DFT results

According to HSE06 hybrid DFT, the (100) surface of CdZn4Se4Te [I-4m2] (4.1 Å film) has a calculated minimum direct band gap of 2.848 eV. At the DFT-LDA level, a (10$\bar{1}$0)-oriented NaGeSb surface [P6$_3$mc] (3.5-Å-thick slab) shows a calculated minimum direct band gap of 0.623 eV.